Relaxed structures from a DFT study of the gas-phase ligand exchange VCl4 + SiH3N(CH3)2 → V(N(CH3)2)Cl3 + SiH3Cl

They can include metastable forms and fragments. Learned potentials proposed many of the starting structures.

The reactants' complex (2 C, 4 Cl, 9 H, 1 N, 1 Si and 1 V atoms, doublet), relaxed in ωB97X-D3(BJ):
18
pbc="F F F"
V -1.729 -0.359 -0.953
Cl -0.876 -2.349 -1.138
Cl -3.559 -0.871 -2.022
Cl -2.772 0.388 0.779
Cl -1.026 1.022 -2.456
C 0.331 1.561 0.413
H 1.191 1.761 1.072
H 0.492 2.068 -0.546
H -0.579 1.966 0.877
N 0.171 0.099 0.199
C 0.166 -0.571 1.527
H -0.589 -0.104 2.172
H -0.072 -1.635 1.408
H 1.151 -0.475 2.015
Si 1.616 -0.525 -0.694
H 1.445 -0.431 -2.152
H 1.906 -1.899 -0.242
H 2.733 0.356 -0.26
